Calculated properties

When intermetallic TaMo3 [Immm, No. 71] (+3% shear strain between [010] and [001]) is calculated with r²SCAN, the lowest ω_opt(Γ) (< 0 if imaginary) is 164.2 cm⁻¹.
We ran PET-OMAD-S (machine-learned potential) on intermetallic ReIr5 [Cmmm, No. 65] (-1.5% biaxial strain in the (001) plane) and found that its lowest ω_opt(Γ) (< 0 if imaginary) is 108.4 cm⁻¹.
When CdZnSn [P63mc] is calculated with GGA-PBEsol, the lowest ω_opt(Γ) (< 0 if imaginary) is 41.98 cm⁻¹.
We ran GGA-PBEsol on intermetallic FePt2Ni [P4/mmm, No. 123] (-0.75% uniaxial strain along [001]) and found that its lowest ω_opt(Γ) (< 0 if imaginary) is 106.2 cm⁻¹.
We ran GGA-PBEsol on Cu2ZnSnSeTe3 [Cm, No. 8] (+1% biaxial strain in the (001) plane) and found that its lowest ω_opt(Γ) (< 0 if imaginary) is 50.26 cm⁻¹.
When Sn6S5Se [P-3m1, No. 164] is calculated with HSE, the lowest ω_opt(Γ) (< 0 if imaginary) is -71.39 cm⁻¹.
We ran r²SCAN on Ti3Rh [Pm-3m] (remark: doubtful) and found that its lowest ω_opt(Γ) (< 0 if imaginary) is 43.04 cm⁻¹.
When Mo2GaC MAX phase [P6_3/mmc, No. 194] (+2% uniaxial strain along [1-100], other dimensions held) is calculated with HSE, the lowest ω_opt(Γ) (< 0 if imaginary) is 78.88 cm⁻¹.
When RbLiMgSe2 [I-4m2] is calculated with GGA-PBEsol, the lowest ω_opt(Γ) (< 0 if imaginary) is 54.10 cm⁻¹, the ⟨ε∞⟩ is 4.342, the lattice thermal conductivity at 300 K, averaged over x, y and z is 1.447 W/mK, the lattice contribution to the thermal conductivity normal to the c axis at 300 K is 1.797 W/mK, the c-axis phonon thermal conductivity κph at T = 300 K is 0.749 W/mK and the directionally averaged lattice thermal conductivity at 300 K without isotope scattering is 1.489 W/mK.
We ran r²SCAN on Cu2CdGeTe4 [I-42m, No. 121] and found that its lowest ω_opt(Γ) (< 0 if imaginary) is 43.92 cm⁻¹, its lattice thermal conductivity at 300 K, averaged over x, y and z is 5.433 W/mK, its lattice contribution to the thermal conductivity normal to the c axis at 300 K is 5.756 W/mK, its c-axis phonon thermal conductivity κph at T = 300 K is 4.786 W/mK and its directionally averaged lattice thermal conductivity at 300 K without isotope scattering is 5.524 W/mK.
When MgYZn4 [Immm] is calculated with r²SCAN, the lowest ω_opt(Γ) (< 0 if imaginary) is -71.47 cm⁻¹.
We ran GGA-PBEsol on Fe2Co [I4/mmm] (at 16 GPa) and found that its lowest ω_opt(Γ) (< 0 if imaginary) is 274.0 cm⁻¹.